optB88-vdW//rev-vdW-DF2 predicts that SiH3SiHSiH3 adsorbed on silicon-terminated RhSi(011) with the MnP structure (lattice axes b < a < c) and a precoverage of 12.6 Si per nm² (1.58 nm² of surface per periodic cell) (remark: the same calculation in rev-vdW-DF2 missed its lab check on clean surfaces; an adsorbate has partly split; the search may have missed a lower arrangement of the layer; the clean surface was searched harder than the layer) has an adsorption energy difference from the bare surface (positive if weaker) of 0.62 eV. r²SCAN+rVV10//rev-vdW-DF2 predicts that atomic H adsorbed on Si-terminated tetragonal MoSi2(112) precovered with 1.8 C6H6 per nm² (1.65 nm² cell) (remark: the same calculation in rev-vdW-DF2 missed its lab check on clean surfaces; an adsorbed state may be short-lived; the clean surface's cell may differ in width) has an adsorption energy difference from the bare surface (positive if weaker) of 0.22 eV. r²SCAN+rVV10//rev-vdW-DF2 gives CH3CHOH adsorbed on the Ir(111) surface with 1.9 preadsorbed EtCp ligands per nm² (1.61 nm² of surface per periodic cell) (remark: the same calculation in rev-vdW-DF2 missed its lab check on clean surfaces; the clean surface's cell may differ in width) an adsorption energy difference from the bare surface (positive if weaker) of 0.26 eV. RPBE//rev-vdW-DF2 gives AlH3(N(CH3)3) adsorbed on Ru(0001) precovered with 5.9 Cl per nm² (1.02 nm² cell) (remark: the same calculation in rev-vdW-DF2 missed its lab check on clean surfaces; it may split as it lands) an adsorption energy difference from the bare surface (positive if weaker) of 0.90 eV.